DFT results

CdF2·2H2O (C2/m) / r²SCAN+rVV10 / electron effective mass along the b axis 0.46 m_0 / electron effective mass at 19° from the normal to the ab plane 0.50 m_0 / electron effective mass along a direction 19° from [100] 0.53 m_0
C₁₂H₄N₂S₂ (P1̄) / r²SCAN+rVV10 / effective electron mass at 13° to the [11̄0] direction 0.96 m_0 / effective electron mass at 25° to the [110] direction 2.1 m_0
TiVS3 (R-3) / r²SCAN / electron effective mass in the ab plane 2.3 m_0 / electron effective mass along c 1.5 m_0
C₅H₅BrCuN₃O₂ (P2₁/c) / r²SCAN+rVV10 / electron effective mass along the b axis 13 m_0
Cl2 Cr1 I2 Rb2 (Cmce) / r²SCAN+U+rVV10 / electron effective mass along c 2.2 m_0 / conduction-band effective mass along a 3.5 m_0 / electron effective mass along the b axis 4.0 m_0
Ba1 Cl1 O3 V1 (Pnma) / r²SCAN / electron effective mass along the b axis 1.9 m_0 / conduction-band effective mass along a 6.2 m_0 / electron effective mass along c 9.7 m_0
Cl5 Ge1 Rb1 Sr1 (C2/c) / r²SCAN+rVV10 / effective electron mass at 14° to the [101̄] direction 1.1 m_0 / electron effective mass along the b axis 3.0 m_0 / effective electron mass at 11° to the [101] direction 4.7 m_0
Na1 Np3 S8 Tl3 (R3̄m) / r²SCAN+rVV10 / electron effective mass in the ab plane 4.1 m_0 / electron effective mass along c 22 m_0
La2 O6 Pu1 Rb2 (C2/m) / r²SCAN / conduction-band effective mass along a 2.7 m_0 / electron effective mass along the b axis 4.6 m_0
KPuGeO5 (C2/c) / r²SCAN / electron effective mass along c 6.4 m_0
Ag1 Ir1 O8 S2 (C2/m) / r²SCAN / electron effective mass along the b axis 0.69 m_0 / electron effective mass along a direction 8° from [100] 14 m_0 / electron effective mass at 8° from the normal to the ab plane 49 m_0
Ca1 Cd1 O4 Si1 (Pnma) / r²SCAN / electron effective mass along c 0.41 m_0 / electron effective mass along the b axis 0.43 m_0 / conduction-band effective mass along a 0.52 m_0
Ac1 Al1 H6 (R3̄m) / r²SCAN / electron effective mass in the ab plane 0.24 m_0 / electron effective mass along c 1.1 m_0
RbNa2H3 (Immm) / r²SCAN / conduction-band effective mass along a 0.50 m_0 / electron effective mass along the b axis 0.85 m_0 / electron effective mass along c 1.6 m_0
KNaGeF6 (Pnma) / r²SCAN / electron effective mass along the b axis 0.64 m_0 / conduction-band effective mass along a 0.66 m_0 / electron effective mass along c 0.69 m_0
CsTl2AcBr6 (R3) / r²SCAN+rVV10 / electron effective mass in the ab plane 1.5 m_0 / electron effective mass along c 1.3 m_0
C₁₇H₁₇ClO₄ (P1̄) / r²SCAN+rVV10 / conduction-band effective mass along a 1.3 m_0
Np1 O4 Rb2 (I4/mmm) / r²SCAN / electron effective mass in the ab plane 1.5 m_0
C₅H₆O₃ (P2₁/c) / r²SCAN+rVV10 / electron effective mass along the b axis 4.9 m_0 / electron effective mass in a direction tilted 2 degrees from the c axis 27 m_0
Zn2PuBr8 (C2/m) / r²SCAN+rVV10 / electron effective mass along c 5.1 m_0
C₁₆H₂₆Cl₂CoN₂O₂ (P1̄) / r²SCAN+rVV10 / conduction-band effective mass along a 31 m_0
As1 K1 O5 Sn1 (Pna2₁) / r²SCAN / electron effective mass along c 0.38 m_0 / electron effective mass along the b axis 0.42 m_0 / conduction-band effective mass along a 0.43 m_0
I2 Pu1 S2 (C2/m) / r²SCAN+rVV10 / conduction-band effective mass along a 19 m_0
Ca1 Cl1 H1 S1 (C2/m) / r²SCAN+rVV10 / electron effective mass in a direction tilted 5 degrees from the c axis 0.71 m_0 / electron effective mass along the b axis 1.1 m_0 / m_n* at 5° to the bc-plane normal 1.2 m_0